GGA-PBEsol predicts that monoclinic Ge$_3$Sb$_2$Se$_3$Te$_3$ (space group Cm, no. 8) has a calculated gap between filled and empty levels of 0.157 eV and a calculated widest gap near the Fermi level of 0.320 eV.

GGA-PBEsol gives antimony at the tin position (next to 2 S and 4 Se) in monoclinic SnSSe (space group C2, no. 5) (1 of 8 replaced) a calculated gap between filled and empty levels of 0.000 eV.

HSE gives a neutral tin-site vacancy in rhombohedral ordered Sn$_{0.125}$Ge$_{0.25}$Si$_{0.625}$ (space group R3m, no. 160) (supercell size: 32 atoms) a calculated gap between filled and empty levels of 0.000 eV.

GGA-PBEsol gives a neutral silicon-site vacancy (site 6 of 7) in orthorhombic GeSi$_{11}$ (space group Pmm2, no. 25) (supercell size: 24 atoms) a calculated gap between filled and empty levels of 0.000 eV.